With GGA-PBEsol, we obtain for a neutral vacancy on the nitrogen sublattice (VN) (site 2 of 6) in Al3Ga2ScN6 (Cm) (36 atoms/cell) (remark: doubtful) a net spin moment of the cell of 0.333 μB and a largest spin moment on one atom of 0.017 μB.
With HSE06@PBE, we obtain for a neutral vacancy on the iodine sublattice (VI) (site 2 of 5) in Ge3BrI5 (P3m1) (36 atoms/cell) a net spin moment of the cell of 1 μB and a largest spin moment on one atom of 0.093 μB.
With GGA-PBEsol, we obtain for a neutral O vacancy in MgNiO2 (R-3m) (28-atom cell) a net spin moment of the cell of 12 μB and a largest spin moment on one atom of 1.519 μB.
With GGA-PBE, we obtain for Au substituting for Zn in BeZnSe2 (I-42d) (1 in 8) (remark: doubtful) a net spin moment of the cell of 0.221 μB and a largest spin moment on one atom of 0.049 μB.